First-principles data

| formula | case | functional | remark | result |
|---|---|---|---|---|
| amorphous InGaZnO4 quenched at 270 K/ps | O atom (bonded to 1 In, 1 Ga and 2 Zn; 3.62 Å from the defect) at interstitial H (charge +1; as a hydroxyl; nearest metals Zn at 2.4 Å, Zn at 2.5 Å, Ga at 2.6 Å, In at 2.8 Å and Zn at 2.8 Å) | r²SCAN | such values missed their lab check; a learned potential made the glass; includes a lasting rearrangement of the glass | ¹⁷O quadrupolar coupling constant C_Q -1.46 MHz; EFG tensor asymmetry 0.48 |
| amorphous oxide with a metal composition of In:Ga:Zn = 1:1:2 | O atom (bonded to 1 In and 3 Zn; 3.32 Å from the defect) at an O vacancy (charge 0; the missing O was bonded to 1 Ga and 2 Zn; nearest metals Ga at 1.5 Å, Zn at 1.6 Å, Zn at 1.7 Å, Zn at 3.2 Å and Ga at 3.3 Å) | LAK on r²SCAN geometries | such values missed their lab check; a learned potential made the glass | ¹⁷O quadrupolar coupling constant C_Q -2.99 MHz |
| amorphous In-Ga-Zn oxide (In:Ga:Zn = 2:2:1) | O atom (bonded to 1 In, 2 Ga and 1 Zn at 1.90 to 2.22 Å), defect-free, quenched sample 3 | LAK on r²SCAN geometries | such values missed their lab check; a learned potential made the glass | ¹⁷O quadrupolar coupling constant C_Q -2.72 MHz |
| amorphous oxide with a metal composition of In:Ga:Zn = 2:1:2 | O atom (bonded to 2 In and 2 Zn at 1.91 to 2.22 Å), no defects, quench #3 | r²SCAN with semicore states | such values missed their lab check; a learned potential made the glass | ¹⁷O quadrupolar coupling constant C_Q 2.36 MHz |
| amorphous-phase In2O3 | O atom (bonded to 4 In; 1.93 Å from the defect) at interstitial H (charge +1; as a hydroxyl; nearest metals In at 2.5 Å, In at 2.5 Å, In at 2.6 Å, In at 2.7 Å and In at 2.8 Å) | HSE06 on r²SCAN geometries | such values missed their lab check; a learned potential made the glass | ¹⁷O quadrupolar coupling constant C_Q 1.70 MHz |
| amorphous In-Zn oxide (In:Zn = 1:3) | O atom (bonded to 1 In and 3 Zn; 3.02 Å from the defect) at an O vacancy holding two H (charge 0; as two H on metals; the missing O was bonded to 1 In and 3 Zn; nearest metals Zn at 2.1 Å, Zn at 2.1 Å, Zn at 2.3 Å, In at 2.3 Å and Zn at 3.2 Å) | LAK on r²SCAN geometries | such values missed their lab check; a learned potential made the glass | ¹⁷O quadrupolar coupling constant C_Q -1.16 MHz |
| amorphous In-Zn-O with In:Zn = 1:2 | O atom (bonded to 4 Zn at 1.90 to 2.00 Å), no defects, quench #1 | r²SCAN with semicore states | such values missed their lab check; a learned potential made the glass | ¹⁷O quadrupolar coupling constant C_Q -1.77 MHz |
| amorphous oxide with a metal composition of In:Ga:Zn = 1:3:2 | O atom (bonded to 1 In and 2 Ga; 3.04 Å from the defect) at an O vacancy holding one H (charge +1; as H on metal; the missing O was bonded to 3 Ga and 1 Zn; nearest metals Ga at 1.8 Å, Ga at 2.2 Å, Ga at 2.3 Å, Zn at 2.3 Å and Ga at 2.9 Å) | HSE06 on r²SCAN geometries | such values missed their lab check; a learned potential made the glass | ¹⁷O quadrupolar coupling constant C_Q 4.33 MHz |